In5GaAsN5 in Cm was studied in r²SCAN (remark: doubtful: it includes the strain energy of another functional's geometry), where its mixing energy relative to In5GaAs6 and In5GaN6 in the Cm structure equals 119.7 meV per atom.